a free-standing (112) film of 6 cation layers cut from anatase (I41/amd) TiO2, with 4 H2O taken up on each face per 29 Å² cell; r2SCAN+rVV10 (remark: not checked against measurements); tensile surface stress along the 5.34 Å in-plane lattice vector (compression negative): 0.43 N/m; surface stress f$_⊥$ (perpendicular to the 5.34 Å cell edge, positive for tension): 0.46 N/m; unsigned shear surface stress along the cell's 5.34 Å side: 0.00 N/m